- ZnMg₄SeTe₄ [Imm2]: DFT-PBEsol enthalpy of formation -0.80 eV per atom
- Sc₅AgSe₈ [I4̄]: DFT (r2SCAN) enthalpy of formation -1.70 eV per atom
- Au₃Hg₄ [I4/mmm]: DFT (r2SCAN) enthalpy of formation 0.10 eV per atom
- Zr₃NO [R3̄]: hybrid DFT (HSE06) (remark: doubtful: it includes the strain energy of another functional's geometry) enthalpy of formation -1.91 eV per atom
- Ru₂CuAl₆ [C2/m], atomic ordering with C2/m symmetry: optB88-vdW (remark: doubtful: it includes the strain energy of another functional's geometry) enthalpy of formation -0.29 eV per atom
- Re₂Co₃Zn [P3̄m1]: DFT (r2SCAN) enthalpy of formation 0.14 eV per atom
- fluorite-type silica: SevenNet-l3i5+D3(BJ) (machine-learned potential) enthalpy of formation -1.66 eV per atom; vs observed: SiO2 (alpha, P3121): formation enthalpy = -910.94 kJ/mol (298 K)
- MnCo3 [P63/mmc]: optB88-vdW (remark: doubtful: it includes the strain energy of another functional's geometry) enthalpy of formation 0.14 eV per atom
- Pt4S3SeTe4 [P3m1]: vdW-DF2 enthalpy of formation 0.03 eV per atom
- CdCuTiSe₄ [I4̄]: TM enthalpy of formation -0.44 eV per atom
- YbScRh₂Te₂ [P4̄m2]: DFT (r2SCAN) enthalpy of formation -1.15 eV per atom
- CsGaCdCl6 [P312]: hybrid DFT (HSE06) enthalpy of formation -1.42 eV per atom
- Co₂Ag [I4/mmm]: DFT (r2SCAN) (remark: doubtful: it relaxed to a cell whose proportions differ from the given one's by over 8%) enthalpy of formation 0.26 eV per atom
- C3H5NO2 [P-1]: r2SCAN+D3(BJ) enthalpy of formation -0.50 eV per atom
- LaHg₂Al [Fm3̄m]: DFT-PBEsol enthalpy of formation -0.44 eV per atom
- V₂Se₅ [Pmmn]: DFT (r2SCAN) (remark: doubtful: it includes the strain energy of another functional's geometry) enthalpy of formation -0.44 eV per atom
- Ca₄RhGa₃ [Pmm2]: PET-MAD-S 1.6 (machine-learned potential) enthalpy of formation -0.55 eV per atom
- Mg₂Al₂Te₅ [P3̄m1]: optB88-vdW (remark: doubtful: it includes the strain energy of another functional's geometry) enthalpy of formation -0.68 eV per atom
- Co8BC3 [C2/m], spins ferromagnetic: hybrid DFT (HSE06) (remark: doubtful: it includes the strain energy of another functional's geometry) enthalpy of formation 0.38 eV per atom
- BaTiAs2O8 [C2/m]: MACE-MPA-0 (machine-learned potential) enthalpy of formation -2.24 eV per atom
- Pb2SnNb3O9 [Cmmm]: DFT (r2SCAN) enthalpy of formation -2.17 eV per atom
- Ru₃CuCo₃ [R3m]: MACE-MPA-0 (machine-learned potential) enthalpy of formation 0.21 eV per atom
- C₅H₅N₃O [P1̄]: r2SCAN+rVV10 enthalpy of formation -0.19 eV per atom
- In₂GaN₃ [P4̄m2]: PET-OMAD-S+D3(BJ) (machine-learned potential) enthalpy of formation -0.23 eV per atom